Computed values

EAM (force field) predicts that Ni5CoPd3Pt (space group Pmm2) has a V/N of 12.6 Å3/atom.
WC gives delta′-NbN (space group P63/mmc) (at 1.5 GPa, started as NiAs type) (remark: doubtful: it includes the strain energy of another functional's geometry) an enthalpy with the P63/mmc phase taken as zero of -35.02 meV per atom.
DFT (PBEsol) predicts that PbMn16Ge (space group C2/m) (remark: without LO-TO splitting) has a highest-frequency Γ mode without LO–TO splitting of 340 cm-1.
MS1 predicts that In2AlPAs2 (space group P3m1) (at 1.5 GPa) has an average electron effective mass of 0.07 m0.
BLYP gives NaIn2LaP2 (space group P-3m1) (remark: doubtful: it includes the strain energy of another functional's geometry) an enthalpy of formation of -0.30 eV atom⁻¹.
DD-r2SCANH gives Rb2MoOCl5 (space group I4mm) (-1% biaxial strain in the (110) plane) a largest local magnetic moment (spin contribution) of 0.942 μ_B.
rev-vdW-DF2 predicts that CTl4Cl6O (space group R3m) has an enthalpy of formation of -0.76 eV atom⁻¹.
PET-OMat-S (machine-learned potential) gives ZnHg3Cd2S6 (space group P3m1) a G_H of 17.73 GPa, a polycrystalline Young's modulus (Hill) of 47.87 GPa, a single-crystal elastic constant C11 of 74.90 GPa, a single-crystal elastic constant C12 of 42.39 GPa, a single-crystal elastic constant C13 of 38.18 GPa and a single-crystal elastic constant C33 of 92.38 GPa.
DFT (r2SCAN) predicts that 4H-zinc sulfide (started as P63mc) has a relative total energy (P3m1 phase taken as zero) of 0.87 meV per atom.
rev-vdW-DF2 predicts that PuCo2 (space group Fd-3m) has a N(E) within ~0.2 eV of E_F of 3.291 states/eV per atom and a largest local magnetic moment (spin contribution) of 0.000 μ_B.
hybrid DFT (HSE06) predicts that ordered K0.2Na0.8Cl (space group Immm) has a calculated minimum direct energy gap of 6.295 eV, a G_H of 13.24 GPa, a polycrystalline Young's modulus (Hill) of 33.22 GPa, a ν_H of 0.254, a v_L (polycrystal) of 4.391 km/s and an isotropic aggregate V_S of 2.521 km/s.
HISS gives Pt3Cu3Rh2 (space group C222) (on the lattice of Rh2Ir3Pt3) a calculated bandgap energy of 0.00 eV.
BEEF-vdW gives In2AgNi2Co3 (space group R3m) an enthalpy of formation of 0.25 eV atom⁻¹.
DFT (r2SCAN) predicts that Ir4W (space group I4/m) (on the lattice of WPt4) has a calculated bandgap energy of 0.00 eV.
DFT (PBEsol) predicts that Cu2Ni5Cr (space group I4/mmm) has a bulk modulus of 217 GPa.
hybrid DFT (HSE06) gives Ti8Ru3Pd (space group P4/mmm) a calculated bandgap energy of 0.00 eV.